{"compound": "monoclinic ZrO2", "space_group": "P21/c", "system": "Hf on Zr's site next to N on O's site, charge +2, spin 1/2, on the O site with 3 Zr at a mean 2.09 Å, about C1 symmetry, nucleus: Zr with 7 O at 2.03 to 2.29 Å, 3.12 Å from the atom with the most spin", "method": "DD-PBE0 on HSE06 geometries", "quadrupolar coupling constant of ⁹¹Zr [MHz]": -34.7, "spin density integrated over the atom's Voronoi cell [electrons]": 0.011}
{"compound": "ordered Hf0.5Zr0.5O2", "space_group": "Pc", "system": "substitutional Sc on the Hf site adjacent to substitutional Ti on the Hf site, polar orthorhombic phase, Hf and Zr in alternate (001) planes, charge 0, spin 1/2, about C1 symmetry, nucleus: Zr with 7 O at 2.03 to 2.26 Å, 3.16 Å from the atom with the most spin", "method": "DD-PBE0 on HSE06 geometries", "remark": "not checked against measurements; a lower, rearranged state exists", "quadrupolar coupling constant of ⁹¹Zr [MHz]": -36.0}
{"compound": "GaP", "system": "substitutional Zr on the Ga site, charge -1, spin 1, about Td symmetry, nucleus: Zr with 4 P at 2.51 to 2.52 Å, part of the defect and with the most spin", "method": "PBEsol on HSE06 geometries", "remark": "not checked against measurements; a mean over unlike nuclei or directions", "quadrupolar coupling constant of ⁹¹Zr [MHz]": 0.00}
{"compound": "baddeleyite-type HfO2", "system": "substitutional W on the Hf site adjacent to substitutional Zr on the Hf site, charge +1, spin 1/2, about C1 symmetry, nucleus: Zr with 7 O at 2.04 to 2.29 Å, part of the defect, 3.45 Å from the atom with the most spin", "method": "HSE06", "remark": "not checked against measurements", "quadrupolar coupling constant of ⁹¹Zr [MHz]": -29.3, "quadrupole asymmetry parameter": 0.42}
{"compound": "AlN", "system": "substitutional Ca on the Al site adjacent to substitutional Zr on the Al site, charge -1, spin 1/2, about Cs symmetry, nucleus: Zr with 5 N at 2.07 to 2.73 Å, part of the defect and with the most spin", "method": "r2SCAN on HSE06 geometries", "remark": "not checked against measurements", "quadrupolar coupling constant of ⁹¹Zr [MHz]": -12.5}
{"compound": "zircon (ZrSiO4)", "system": "substitutional Al on the Si site adjacent to substitutional Al on the Si site, charge -1, spin 1/2, about Cs symmetry, nucleus: Zr with 8 O at 2.08 to 2.32 Å, 2.22 Å from the atom with the most spin", "method": "HSE06", "remark": "this charge is never the stable one", "quadrupolar coupling constant of ⁹¹Zr [MHz]": 12.4, "quadrupole asymmetry parameter": 0.82, "spin density integrated over the atom's Voronoi cell [electrons]": -0.012, "s-orbital spin population in the atom's PAW sphere [electrons]": -0.002, "l = 1 component of the spin population in the atom's PAW sphere [electrons]": -0.001, "N_d↑ − N_d↓ in the atom's PAW sphere [electrons]": -0.009}
{"compound": "low quartz (SiO2)", "system": "substitutional Hf on the Si site adjacent to substitutional Zr on the Si site, charge +1, spin 1/2, about C1 symmetry, nucleus: Zr with 6 O at 1.90 to 2.82 Å, part of the defect, 2.19 Å from the atom with the most spin", "method": "DD-PBE0 on HSE06 geometries", "quadrupolar coupling constant of ⁹¹Zr [MHz]": -64.9, "spin density integrated over the atom's Voronoi cell [electrons]": -0.019}
{"compound": "α-Al2O3", "system": "substitutional Zr on the Al site adjacent to an interstitial H atom, charge +1, spin 1/2, about C1 symmetry, nucleus: Zr with 1 H at 1.93 Å and 6 O at 1.99 to 2.14 Å, part of the defect, 1.93 Å from the atom with the most spin", "method": "DD-PBE0 on HSE06 geometries", "remark": "this charge is never the stable one", "quadrupolar coupling constant of ⁹¹Zr [MHz]": -5.03, "spin density integrated over the atom's Voronoi cell [electrons]": 0.108}